WReTe<sub>4</sub> [No. 6]
functional: PBE+D3(BJ)
lattice constant a: 6.250 Å
lattice constant b: 3.424 Å
lattice constant c: 13.74 Å
density: 9.943 g/cm³
mean distance to the nearest neighbour: 2.698 Å
β of the conventional cell: 90.12 °

CdSiO<sub>3</sub> [No. 8], in the unit cell of ZnSiO<sub>3</sub>
functional: r2SCAN
remark: doubtful
hole mass (harmonic mean over directions): 1.702 m_e

K<sub>2</sub>TaNbO<sub>6</sub> [No. 123], +1.2% [001] uniaxial strain
functional: HSE06
theoretical smallest direct gap: 3.193 eV

LaVCuGe [Pnma]
functional: PBE
formation energy: -0.09 eV per atom

InGaAlSb3 [P3m1]
functional: PET-MAD-S 1.6 (machine-learned potential)
shear modulus (Hill average): 25.28 GPa
Young's modulus (Hill average): 64.30 GPa
elastic constant C11: 83.90 GPa
elastic constant C12: 32.15 GPa
elastic constant C13: 22.96 GPa
elastic constant C33: 98.97 GPa

YTaN<sub>2</sub>F<sub>2</sub> [No. 115]
functional: PBE
lattice constant a: 3.670 Å
lattice constant c: 5.579 Å
density: 7.421 g/cm³
mean distance to the nearest neighbour: 2.102 Å

InGaN<sub>2</sub> [No. 156]
functional: GFN1-xTB (tight binding)
bulk modulus: 86 GPa

Pt<sub>2</sub>ZnSe<sub>3</sub> [No. 164]
functional: PBE
remark: doubtful: it includes the strain energy of another functional's geometry
formation energy: -0.23 eV per atom

Cu [Fm-3m]
functional: PBEsol
density of states within about 0.2 eV of the Fermi level: 0.311 states/eV per atom
mean Fermi velocity: 10.67 10⁵ m/s

SrNiMn<sub>2</sub>O<sub>6</sub> [No. 12]
functional: PBE+U
largest spin moment on one atom: 3.600 μB

ZnSn<sub>3</sub>O<sub>4</sub> [No. 99], at a pressure of 2 GPa
functional: rev-vdW-DF2
remark: doubtful
mean electron effective mass: 0.49 electron masses

Mg3Sb2As2P2 [Cmm2], +1% uniaxial strain along [010]
functional: PBEsol
theoretical band gap: 0.00 eV